Calculated properties

When the band of the antisymmetric C-H stretch of CH3 bonded to N (the higher in wavenumber of 2 such; 3 modes per cell) at the reacting site after the step O-SiMe3* + ZrCp(NMe2)3 → O-Zr(C5H5)(NMe2)2* + SiMe3(NMe2) (earlier: SiMe3(NMe2) binds at O-H and loses NMe2 as HNMe2) on Q³ α-cristobalite SiO2(101) surface (4.9 SiOH nm⁻²) (1.6 nm² supercell) is calculated with r2SCAN+rVV10 (remark: such values missed their lab check in r2SCAN+rVV10; the product may have lower forms), the intensity-weighted mean harmonic frequency is 3104 cm-1, the anharmonic frequency (Morse estimate) is 2969 cm-1 and the ω_harm (D in place of H) is 2295 cm-1.